Calculated properties

We ran full matrix elements in PBEsol, on HSE06's bands on tetragonal BaAg$_2$O$_2$ in I4$_1$/amd (carriers: electrons) and found that its electron mobility calculated with full electron–phonon matrix elements is 14 cm² V⁻¹ s⁻¹.

We ran full matrix elements in PBEsol, on HSE06's bands on β-silver monoiodide and found that its electron mobility calculated with full electron–phonon matrix elements is 220 cm² V⁻¹ s⁻¹ and its hole mobility μ$_h$ (full matrix elements) is 37 cm² V⁻¹ s⁻¹.

We ran full matrix elements in PBEsol, on HSE06's bands on CuAu-ordered copper aluminium disulphide (carriers: electrons) and found that its electron mobility calculated with full electron–phonon matrix elements is 570 cm² V⁻¹ s⁻¹.

We ran full matrix elements in PBEsol, on HSE06's bands on cubic Mg$_3$HgS$_4$ in P$\bar{4}$3m and found that its electron mobility calculated with full electron–phonon matrix elements is 210 cm² V⁻¹ s⁻¹ and its hole mobility μ$_h$ (full matrix elements) is 10 cm² V⁻¹ s⁻¹.

When hexagonal tungsten sulfide selenide (WSeS) in P$\bar{6}$m2 (carriers: electrons) is calculated with full matrix elements in PBEsol, on HSE06's bands, the electron mobility calculated with full electron–phonon matrix elements is 300 cm² V⁻¹ s⁻¹.

When hexagonal WMoSe$_2$S$_2$ in P$\bar{6}$m2 (carriers: electrons) is calculated with full matrix elements in PBEsol, on HSE06's bands, the electron mobility calculated with full electron–phonon matrix elements is 290 cm² V⁻¹ s⁻¹.

When c-Zr3N4 in I-43d is calculated with full matrix elements in PBEsol, on HSE06's bands, the electron mobility calculated with full electron–phonon matrix elements is 450 cm² V⁻¹ s⁻¹.

When monoclinic beryllium diphosphide (BeP$_2$) in C2/c (carriers: electrons) is calculated with full matrix elements in PBEsol, on HSE06's bands, the electron mobility calculated with full electron–phonon matrix elements is 480 cm² V⁻¹ s⁻¹.

We ran full matrix elements in PBEsol, on HSE06's bands on GaAlSb2 in P-4m2 and found that its electron mobility calculated with full electron–phonon matrix elements is 3800 cm² V⁻¹ s⁻¹.

We ran full matrix elements in PBEsol, on HSE06's bands on CuAlTe2 in P-4m2 (carriers: electrons) and found that its electron mobility calculated with full electron–phonon matrix elements is 850 cm² V⁻¹ s⁻¹.

We ran full matrix elements in PBEsol, on HSE06's bands on orthorhombic ZnSb$_2$ in Pna2$_1$ (carriers: electrons) (remark: not converged) and found that its electron mobility calculated with full electron–phonon matrix elements is 340 cm² V⁻¹ s⁻¹.

When rhombohedral YAg$_3$Te$_3$ in R$\bar{3}$ is calculated with full matrix elements in PBEsol, on HSE06's bands (remark: not converged), the electron mobility calculated with full electron–phonon matrix elements is 200 cm² V⁻¹ s⁻¹.

We ran full matrix elements in PBEsol, on HSE06's bands on rhombohedral LuBiO$_3$ in R$\bar{3}$ (carriers: electrons) and found that its electron mobility calculated with full electron–phonon matrix elements is 27 cm² V⁻¹ s⁻¹.

When trigonal CaBiSbO$_6$ in P312 (carriers: electrons) is calculated with full matrix elements in PBEsol, on HSE06's bands, the electron mobility calculated with full electron–phonon matrix elements is 83 cm² V⁻¹ s⁻¹.

We ran full matrix elements in PBEsol, on HSE06's bands on tetragonal In$_2$GaAlP$_4$ in I$\bar{4}$2m (carriers: electrons) and found that its electron mobility calculated with full electron–phonon matrix elements is 1300 cm² V⁻¹ s⁻¹.

When CuBS2 in I-42d (carriers: both) is calculated with full matrix elements in PBEsol, on HSE06's bands, the electron mobility calculated with full electron–phonon matrix elements is 900 cm² V⁻¹ s⁻¹ and the hole mobility μ$_h$ (full matrix elements) is 430 cm² V⁻¹ s⁻¹.

When cubic LiHoS$_2$ in Fd$\bar{3}$m is calculated with full matrix elements in PBEsol, on HSE06's bands, the electron mobility calculated with full electron–phonon matrix elements is 66 cm² V⁻¹ s⁻¹.

When 2H-MoS2 in P63/mmc (carriers: electrons) is calculated with full matrix elements in PBEsol, on HSE06's bands, the electron mobility calculated with full electron–phonon matrix elements is 130 cm² V⁻¹ s⁻¹.

When chalcopyrite BeSiP$_2$ (carriers: electrons) is calculated with full matrix elements in PBEsol, on HSE06's bands, the electron mobility calculated with full electron–phonon matrix elements is 550 cm² V⁻¹ s⁻¹.

We ran full matrix elements in PBEsol, on HSE06's bands on tetragonal CdInAlTe$_4$ in I$\bar{4}$ and found that its electron mobility calculated with full electron–phonon matrix elements is 120 cm² V⁻¹ s⁻¹.

We ran full matrix elements in PBEsol, on HSE06's bands on trigonal RbRhTe$_2$ in P$\bar{3}$m1 and found that its electron mobility calculated with full electron–phonon matrix elements is 470 cm² V⁻¹ s⁻¹.

When orthorhombic TmOsH$_5$ in Cmcm is calculated with full matrix elements in PBEsol, on HSE06's bands, the electron mobility calculated with full electron–phonon matrix elements is 30 cm² V⁻¹ s⁻¹.

We ran full matrix elements in PBEsol, on HSE06's bands on tetragonal CuHgZnAlS$_4$ in I$\bar{4}$ (carriers: electrons) and found that its electron mobility calculated with full electron–phonon matrix elements is 340 cm² V⁻¹ s⁻¹.